Relaxed structures from a DFT study of the reaction O-AlH2(NEtMe2)* + O3 → O-AlH(NEtMe2)(OOOH)* (oxidant's insertion; following O-H* + AlH3(NEtMe2) → O-AlH2(NEtMe2)* + H2; the grafted Al is bonded to one O of the surface) on α-cristobalite SiO2(101) with 4.9 single silanols per nm²

They can include metastable forms and reference structures, such as a clean host or a free molecule. Learned potentials proposed many of the starting structures, and made any amorphous part.

A slab (AlC4H28NO64Si32), relaxed in r2SCAN+rVV10 with the first 40 atoms held:
130
Lattice="12.8567 0 0 -2.0524 12.6918 0 0 0 25" pbc="T T F"
H 7.08 2.814 6
H 3.353 5.987 6
H -0.375 9.16 6
H 8.755 12.333 6
H 1.73 0.184 6.474
H 10.859 3.357 6.474
H 7.132 6.53 6.474
H 3.405 9.703 6.474
O 5.86 1.102 7.332
O 2.133 4.275 7.332
O 11.262 7.448 7.332
O 7.535 10.621 7.332
Si 6.589 2.542 7.355
Si 2.862 5.715 7.355
Si -0.866 8.888 7.355
Si 8.264 12.061 7.355
Si 2.254 0.294 7.843
O 9.266 0.518 7.774
Si 11.383 3.467 7.843
O 5.539 3.691 7.774
Si 7.656 6.64 7.843
O 1.812 6.864 7.774
Si 3.929 9.813 7.843
O 10.942 10.037 7.774
O 0 2.816 7.898
O 9.129 5.989 7.898
O 5.402 9.162 7.898
O 1.675 12.335 7.898
Si 5.232 0.017 8.345
O 2.383 1.84 8.29
Si 1.505 3.19 8.345
O 11.512 5.013 8.29
Si 10.634 6.363 8.345
O 7.785 8.186 8.29
Si 6.907 9.536 8.345
O 4.058 11.358 8.29
O 7.806 2.577 8.414
O 4.078 5.75 8.414
O 0.351 8.923 8.414
O 9.48 12.096 8.414
Si 1.646 8.064 8.847
Si 10.778 11.239 8.844
Si 9.108 1.719 8.856
O 10.408 2.677 8.863
Si 5.377 4.893 8.856
O 6.681 5.847 8.865
O 2.955 9.013 8.867
O -0.774 12.192 8.865
O 5.252 0.657 9.827
O 1.546 3.838 9.819
O 10.663 7.002 9.825
O 6.939 10.147 9.84
O 1.407 7.469 10.328
O 10.551 10.66 10.331
O 8.947 1.146 10.359
O 5.182 4.341 10.364
O 0.142 2.112 11.202
O 9.25 5.314 11.244
O 1.853 11.616 11.243
Si 4.641 0.364 11.293
Si 0.898 3.543 11.258
Si 10.025 6.735 11.278
O 5.548 8.474 11.305
Si 6.334 9.893 11.312
O -0.149 4.715 11.625
O 9.008 7.929 11.649
O 3.596 1.537 11.682
O 5.312 11.088 11.675
Si 1.939 7.637 11.843
Si -1.733 10.839 11.831
Si 9.442 1.344 11.892
Si 5.677 4.503 11.898
O 3.413 6.988 11.975
O -0.268 10.19 11.953
O 10.922 0.74 12.129
O 7.159 3.902 12.09
O -1.603 12.396 12.244
Si 12.478 1.086 12.35
O 9.545 2.908 12.283
O 2.08 9.182 12.27
Si 1.258 10.58 12.349
O 5.831 0.414 12.384
O 2.059 3.558 12.381
Si 8.698 4.279 12.37
O 5.77 6.054 12.357
O 11.203 6.741 12.387
Si 4.918 7.427 12.359
O 7.511 9.904 12.42
O 8.41 0.552 12.847
Si 3.372 2.699 12.787
O 4.655 3.683 12.846
Si -0.353 5.857 12.754
O 0.936 6.831 12.83
Si 8.847 9.068 12.795
O 10.11 10.078 12.836
Si 5.086 12.244 12.789
O -0.123 1.775 13.812
O 8.851 4.97 13.839
O 5.009 8.19 13.8
O 1.374 11.223 13.791
H 0.809 1.822 14.074
O 2.973 2.088 14.238
H 9.752 5.038 14.18
O -0.685 5.159 14.19
O 4.793 11.587 14.244
H -0.4 4.245 14.298
H 8.377 7.523 14.327
O 8.757 8.404 14.27
H 5 10.654 14.36
H 4.594 7.78 14.562
H 3.543 1.435 14.688
H -1.069 9.228 14.744
H 0.664 8.856 14.792
H -1.071 11.421 14.812
C -0.257 8.867 15.375
Al 1.938 11.413 15.407
H -0.488 7.834 15.64
H 1.39 0.184 15.726
H 4.235 0.283 15.72
C -0.91 11.818 15.81
H 2.854 10.284 16.062
H -1.822 11.705 16.404
N 0.217 11.116 16.462
C -0.101 9.665 16.652
H 0.716 9.254 17.249
H -1.018 9.611 17.253
H 2.673 0.083 17.697
C 0.436 11.707 17.799
H 1.304 11.238 18.262
H -0.442 11.546 18.431

A slab (AlC4H28NO64Si32), relaxed in r2SCAN+rVV10 with the first 40 atoms held:
130
Lattice="12.8567 0 0 -2.0524 12.6918 0 0 0 25" pbc="T T F"
H 7.08 2.814 6
H 3.353 5.987 6
H -0.375 9.16 6
H 8.755 12.333 6
H 1.73 0.184 6.474
H 10.859 3.357 6.474
H 7.132 6.53 6.474
H 3.405 9.703 6.474
O 5.86 1.102 7.332
O 2.133 4.275 7.332
O 11.262 7.448 7.332
O 7.535 10.621 7.332
Si 6.589 2.542 7.355
Si 2.862 5.715 7.355
Si -0.866 8.888 7.355
Si 8.264 12.061 7.355
Si 2.254 0.294 7.843
O 9.266 0.518 7.774
Si 11.383 3.467 7.843
O 5.539 3.691 7.774
Si 7.656 6.64 7.843
O 1.812 6.864 7.774
Si 3.929 9.813 7.843
O 10.942 10.037 7.774
O 0 2.816 7.898
O 9.129 5.989 7.898
O 5.402 9.162 7.898
O 1.675 12.335 7.898
Si 5.232 0.017 8.345
O 2.383 1.84 8.29
Si 1.505 3.19 8.345
O 11.512 5.013 8.29
Si 10.634 6.363 8.345
O 7.785 8.186 8.29
Si 6.907 9.536 8.345
O 4.058 11.358 8.29
O 7.806 2.577 8.414
O 4.078 5.75 8.414
O 0.351 8.923 8.414
O 9.48 12.096 8.414
Si 1.645 8.063 8.847
Si 10.778 11.24 8.845
Si 9.108 1.719 8.855
O 10.408 2.677 8.863
Si 5.377 4.893 8.856
O 6.681 5.846 8.865
O 2.954 9.012 8.867
O -0.774 12.192 8.865
O 5.249 0.654 9.829
O 1.546 3.842 9.816
O 10.669 7.003 9.824
O 6.937 10.143 9.843
O 1.403 7.463 10.326
O 10.551 10.668 10.335
O 8.947 1.15 10.36
O 5.183 4.342 10.366
O 0.147 2.111 11.199
O 9.238 5.318 11.23
O 1.843 11.619 11.248
Si 4.638 0.364 11.296
Si 0.897 3.545 11.255
Si 10.019 6.736 11.271
O 5.529 8.481 11.308
Si 6.328 9.893 11.315
O -0.156 4.714 11.618
O 9.005 7.934 11.633
O 3.596 1.54 11.686
O 5.315 11.095 11.676
Si 1.932 7.633 11.842
Si -1.742 10.842 11.838
Si 9.44 1.352 11.892
Si 5.673 4.508 11.902
O 3.404 6.982 11.977
O -0.278 10.19 11.965
O 10.921 0.751 12.131
O 7.156 3.908 12.099
O 9.544 2.918 12.28
O 2.075 9.18 12.26
Si 1.253 10.576 12.35
O -1.609 12.399 12.262
O 5.828 0.411 12.388
Si 12.476 1.094 12.352
O 2.059 3.568 12.375
Si 8.697 4.288 12.364
O 5.764 6.059 12.359
O 11.191 6.735 12.388
Si 4.907 7.429 12.362
O 7.502 9.895 12.427
Si -0.362 5.854 12.748
O 8.406 0.565 12.847
Si 3.367 2.705 12.787
O 4.652 3.686 12.85
O 0.923 6.833 12.828
Si 8.842 9.059 12.793
O 10.096 10.081 12.836
Si 5.088 12.248 12.794
O -0.126 1.795 13.809
O 8.866 4.99 13.828
O 4.993 8.191 13.803
O 1.371 11.209 13.795
H 0.806 1.848 14.077
O 2.948 2.101 14.235
H 9.767 5.026 14.172
O -0.696 5.153 14.183
H -0.402 4.242 14.295
H 8.481 7.447 14.282
O 8.758 8.369 14.255
O 4.814 11.597 14.253
H 4.98 10.655 14.363
H 4.657 7.743 14.581
H 3.497 1.445 14.706
H -0.866 9.985 14.732
H -0.934 12.254 14.843
H 1.131 8.616 15.311
Al 1.844 11.416 15.438
H -0.365 7.712 15.521
H 4.087 0.286 15.792
C -0.622 9.806 15.779
C 0.217 8.552 15.901
C -0.866 12.188 15.928
H 2.801 10.351 16.129
H 1.599 0.425 16.32
H 11.284 9.693 16.314
N 0.027 11.06 16.283
H -1.865 12.025 16.341
H 0.487 8.323 16.933
C 0.187 11.015 17.75
H 0.849 10.198 18.025
H 0.63 11.953 18.087
H -0.786 10.883 18.235

A slab (AlC4H28NO67Si32), relaxed in r2SCAN+rVV10 with the first 40 atoms held:
133
Lattice="12.8567 0 0 -2.0524 12.6918 0 0 0 25" pbc="T T F"
H 7.08 2.814 6
H 3.353 5.987 6
H -0.375 9.16 6
H 8.755 12.333 6
H 1.73 0.184 6.474
H 10.859 3.357 6.474
H 7.132 6.53 6.474
H 3.405 9.703 6.474
O 5.86 1.102 7.332
O 2.133 4.275 7.332
O 11.262 7.448 7.332
O 7.535 10.621 7.332
Si 6.589 2.542 7.355
Si 2.862 5.715 7.355
Si -0.866 8.888 7.355
Si 8.264 12.061 7.355
Si 2.254 0.295 7.843
O 9.267 0.518 7.774
Si 11.383 3.467 7.843
O 5.539 3.691 7.774
Si 7.656 6.64 7.843
O 1.812 6.864 7.774
Si 3.929 9.813 7.843
O 10.941 10.037 7.774
O 0 2.816 7.898
O 9.129 5.989 7.898
O 5.402 9.162 7.898
O 1.675 12.335 7.898
Si 5.232 0.017 8.345
O 2.383 1.84 8.29
Si 1.505 3.19 8.345
O 11.512 5.013 8.29
Si 10.634 6.363 8.345
O 7.785 8.186 8.29
Si 6.907 9.536 8.345
O 4.058 11.358 8.29
O 7.806 2.577 8.414
O 4.078 5.75 8.414
O 0.351 8.923 8.414
O 9.481 12.096 8.414
Si 1.649 8.063 8.849
Si 10.775 11.238 8.846
Si 9.11 1.721 8.853
O 10.408 2.679 8.863
Si 5.377 4.892 8.857
O 6.681 5.846 8.863
O 2.953 9.018 8.865
O -0.774 12.187 8.867
O 5.234 0.643 9.838
O 1.527 3.843 9.814
O 10.684 7.008 9.819
O 6.93 10.165 9.832
O 1.445 7.467 10.337
O 10.518 10.659 10.331
O 8.962 1.156 10.361
O 5.188 4.33 10.361
O 0.172 2.106 11.239
O 9.24 5.311 11.197
Si 4.61 0.38 11.308
Si 0.9 3.555 11.265
Si 10.018 6.729 11.253
O 5.515 8.478 11.253
Si 6.299 9.894 11.289
O 1.773 11.656 11.267
O -0.163 4.72 11.627
O 8.988 7.919 11.598
O 3.606 1.58 11.71
O 5.284 11.088 11.671
Si 11.074 10.81 11.839
Si 9.455 1.367 11.891
Si 5.685 4.514 11.894
Si 1.945 7.66 11.863
O -0.319 10.15 11.943
O 7.168 3.908 12.094
O 3.42 7.043 12.068
O 10.928 0.763 12.155
O 9.557 2.93 12.287
Si 8.705 4.298 12.35
O 5.806 6.075 12.301
O 2.06 9.217 12.259
Si 1.193 10.584 12.343
O -1.638 12.36 12.273
O 5.804 0.375 12.401
Si 12.492 1.082 12.382
O 2.076 3.621 12.361
O 11.172 6.739 12.387
Si 4.95 7.442 12.371
O 7.473 9.901 12.404
Si -0.367 5.871 12.746
O 8.399 0.585 12.829
Si 3.369 2.75 12.814
O 0.91 6.86 12.822
Si 8.787 9.03 12.758
O 10.064 10.025 12.839
Si 5.097 12.258 12.773
O 4.664 3.721 12.86
O -0.089 1.749 13.845
O 8.906 5.037 13.795
O 5.072 8.142 13.839
O 1.264 11.195 13.804
H 0.849 1.832 14.094
O 2.915 2.175 14.249
H 9.792 4.958 14.173
O -0.707 5.193 14.191
H 8.684 7.339 14.207
H 5.951 8.147 14.238
O 8.512 8.289 14.182
O 4.961 11.626 14.273
H -0.313 4.333 14.373
H 4.716 10.698 14.362
H 3.471 1.594 14.829
H -0.839 9.733 14.829
H -1.064 12.002 14.891
H 1.269 8.52 15.405
Al 1.755 11.325 15.438
H 6.557 0.217 15.608
H -0.152 7.517 15.66
O 3.984 0.366 15.81
C -0.561 9.596 15.876
O 6.194 1.034 16.01
C 0.369 8.409 16.012
H 2.886 10.392 16.025
C -0.95 11.972 15.974
H 1.48 0.239 16.323
N 0.017 10.902 16.331
H -1.488 9.437 16.44
H 10.937 11.765 16.434
O 5.092 0.549 16.743
H 0.671 8.225 17.043
C 0.224 10.911 17.796
H 0.942 10.144 18.075
H 0.62 11.884 18.088
H -0.725 10.735 18.311

A slab (AlC4H28NO67Si32), relaxed in r2SCAN+rVV10 with the first 40 atoms held:
133
Lattice="12.8567 0 0 -2.0524 12.6918 0 0 0 25" pbc="T T F"
H 7.08 2.814 6
H 3.353 5.987 6
H -0.375 9.16 6
H 8.755 12.333 6
H 1.73 0.184 6.474
H 10.859 3.357 6.474
H 7.132 6.53 6.474
H 3.405 9.703 6.474
O 5.86 1.102 7.332
O 2.133 4.275 7.332
O 11.262 7.448 7.332
O 7.535 10.621 7.332
Si 6.589 2.542 7.355
Si 2.862 5.715 7.355
Si -0.866 8.888 7.355
Si 8.264 12.061 7.355
Si 2.254 0.295 7.843
O 9.267 0.518 7.774
Si 11.383 3.467 7.843
O 5.539 3.691 7.774
Si 7.656 6.64 7.843
O 1.812 6.864 7.774
Si 3.929 9.813 7.843
O 10.941 10.037 7.774
O 0 2.816 7.898
O 9.129 5.989 7.898
O 5.402 9.162 7.898
O 1.675 12.335 7.898
Si 5.232 0.017 8.345
O 2.383 1.84 8.29
Si 1.505 3.19 8.345
O 11.512 5.013 8.29
Si 10.634 6.363 8.345
O 7.785 8.186 8.29
Si 6.907 9.536 8.345
O 4.058 11.358 8.29
O 7.806 2.577 8.414
O 4.078 5.75 8.414
O 0.351 8.923 8.414
O 9.481 12.096 8.414
Si 10.777 11.238 8.847
Si 9.108 1.72 8.855
O 10.408 2.678 8.864
Si 5.377 4.893 8.857
O 6.682 5.846 8.863
Si 1.649 8.064 8.851
O 2.953 9.019 8.864
O -0.775 12.19 8.866
O 5.232 0.647 9.836
O 1.519 3.841 9.816
O 10.672 7.005 9.823
O 6.947 10.173 9.825
O 1.449 7.474 10.341
O 10.537 10.659 10.336
O 8.948 1.159 10.364
O 5.187 4.34 10.365
O 0.12 2.134 11.24
O 9.226 5.317 11.216
O 5.488 8.492 11.213
Si 4.587 0.394 11.298
Si 0.87 3.573 11.261
Si 10.001 6.739 11.257
Si 6.278 9.906 11.261
O 1.732 11.681 11.253
O -0.176 4.755 11.612
O 8.969 7.934 11.592
O 5.26 11.109 11.603
O 3.599 1.611 11.687
Si 9.416 1.362 11.904
Si 5.665 4.538 11.902
Si 1.93 7.687 11.872
Si 11.058 10.832 11.855
O -0.336 10.188 12.02
O 7.143 3.933 12.126
O 3.406 7.079 12.103
O 10.893 0.769 12.175
O 9.512 2.924 12.304
O 5.786 6.102 12.302
O 2.041 9.245 12.256
O -1.669 12.389 12.27
O 5.771 0.371 12.402
Si 12.455 1.104 12.386
O 2.039 3.626 12.367
Si 8.686 4.307 12.371
O 11.153 6.762 12.394
Si 4.942 7.476 12.36
O 7.432 9.91 12.397
Si 1.19 10.622 12.364
Si -0.384 5.894 12.745
Si 8.754 9.048 12.748
Si 5.057 12.235 12.749
O 8.362 0.561 12.834
Si 3.345 2.766 12.801
O 0.89 6.887 12.827
O 10.022 10.052 12.834
O 4.629 3.753 12.86
O -0.118 1.775 13.847
O 8.904 5.041 13.816
O 5.123 8.218 13.806
O 1.337 11.253 13.812
H 0.822 1.85 14.083
O 2.905 2.164 14.232
H 9.8 4.978 14.173
O -0.723 5.195 14.18
H 8.686 7.372 14.221
H 6.006 8.167 14.193
O 8.459 8.309 14.17
H 4.857 10.51 14.174
O 4.883 11.477 14.19
H -0.345 4.324 14.341
H 3.486 1.569 14.77
H 0.413 9.016 14.798
H -1.269 9.558 14.919
H -0.978 11.775 14.941
Al 1.968 11.44 15.396
O 5.648 0.998 15.49
C -0.441 9.109 15.467
O 4.302 0.482 15.74
H -0.745 8.099 15.748
H 1.57 0.45 15.948
H 4.816 12.351 15.857
H 2.934 10.344 15.997
C -0.781 12.094 15.961
O 6.532 0.397 16.407
N 0.323 11.294 16.543
H -1.686 11.984 16.566
C -0.094 9.866 16.733
H 0.738 9.376 17.243
H -0.949 9.876 17.419
H 2.996 0.189 17.791
C 0.653 11.838 17.885
H 1.487 11.275 18.303
H -0.216 11.744 18.543

A slab (AlC4H28NO67Si32), relaxed in r2SCAN+rVV10 with the first 40 atoms held:
133
Lattice="12.8567 0 0 -2.0524 12.6918 0 0 0 25" pbc="T T F"
H 7.08 2.814 6
H 3.353 5.987 6
H -0.375 9.16 6
H 8.755 12.333 6
H 1.73 0.184 6.474
H 10.859 3.357 6.474
H 7.132 6.53 6.474
H 3.405 9.703 6.474
O 5.86 1.102 7.332
O 2.133 4.275 7.332
O 11.262 7.448 7.332
O 7.535 10.621 7.332
Si 6.589 2.542 7.355
Si 2.862 5.715 7.355
Si -0.866 8.888 7.355
Si 8.264 12.061 7.355
Si 2.254 0.294 7.843
O 9.266 0.518 7.774
Si 11.383 3.467 7.843
O 5.539 3.691 7.774
Si 7.656 6.64 7.843
O 1.812 6.864 7.774
Si 3.929 9.813 7.843
O 10.942 10.037 7.774
O 0 2.816 7.898
O 9.129 5.989 7.898
O 5.402 9.162 7.898
O 1.675 12.335 7.898
Si 5.232 0.017 8.345
O 2.383 1.84 8.29
Si 1.505 3.19 8.345
O 11.512 5.013 8.29
Si 10.634 6.363 8.345
O 7.785 8.186 8.29
Si 6.907 9.536 8.345
O 4.058 11.358 8.29
O 7.806 2.577 8.414
O 4.078 5.75 8.414
O 0.351 8.923 8.414
O 9.48 12.096 8.414
Si 1.649 8.064 8.849
Si 10.774 11.237 8.846
Si 9.11 1.721 8.853
O 10.409 2.679 8.863
Si 5.377 4.892 8.857
O 6.681 5.846 8.864
O 2.953 9.018 8.865
O -0.775 12.187 8.867
O 5.238 0.645 9.837
O 1.527 3.84 9.816
O 10.685 7.008 9.82
O 6.929 10.167 9.833
O 1.447 7.467 10.336
O 10.515 10.654 10.328
O 8.964 1.155 10.361
O 5.186 4.328 10.36
O 0.177 2.104 11.246
O 9.252 5.303 11.199
Si 4.615 0.375 11.305
Si 0.905 3.552 11.269
Si 10.025 6.724 11.256
O 5.53 8.469 11.256
Si 6.307 9.889 11.292
O 1.781 11.65 11.256
O -0.155 4.717 11.637
O 8.99 7.91 11.606
O 3.609 1.571 11.712
O 5.286 11.077 11.683
Si 11.081 10.802 11.832
Si 9.461 1.361 11.891
Si 5.691 4.507 11.892
Si 1.954 7.66 11.86
O -0.312 10.141 11.924
O 10.934 0.754 12.15
O 7.175 3.9 12.08
O 3.429 7.04 12.06
O 9.564 2.923 12.291
Si 8.71 4.29 12.348
O 5.812 6.067 12.303
O 2.07 9.217 12.257
Si 1.197 10.581 12.331
O -1.63 12.352 12.264
O 5.808 0.368 12.4
Si 12.498 1.072 12.383
O 2.085 3.616 12.363
O 11.18 6.738 12.389
Si 4.958 7.435 12.371
O 7.485 9.902 12.401
O 8.405 0.578 12.827
Si 3.376 2.743 12.815
Si -0.358 5.874 12.75
O 0.92 6.861 12.821
Si 8.795 9.027 12.761
O 10.077 10.016 12.838
Si 5.101 12.254 12.778
O 4.674 3.71 12.859
O 8.9 5.028 13.795
O 5.071 8.132 13.84
O 1.253 11.2 13.789
O -0.086 1.724 13.852
H 0.851 1.807 14.101
H 9.778 4.937 14.188
O -0.696 5.209 14.202
H 8.688 7.345 14.217
H 5.949 8.152 14.24
O 8.519 8.295 14.189
O 2.925 2.169 14.253
O 4.971 11.64 14.286
H -0.264 4.375 14.413
H 4.669 10.732 14.398
H 3.481 1.587 14.828
H -0.83 9.718 14.817
H -1.08 11.982 14.929
H 1.271 8.484 15.388
Al 1.759 11.306 15.42
H 6.558 0.239 15.597
H -0.158 7.489 15.624
O 3.986 0.34 15.819
C -0.553 9.568 15.862
O 6.184 1.037 16.026
C 0.367 8.372 15.989
H 2.907 10.364 15.961
C -0.936 11.943 16.008
N 0.035 10.866 16.331
H 1.507 0.206 16.355
H -1.481 9.41 16.424
H -1.894 11.736 16.493
O 5.097 0.511 16.751
H 0.662 8.175 17.02
C 0.267 10.85 17.793
H 1.004 10.091 18.044
H 0.648 11.824 18.097
H -0.669 10.645 18.32
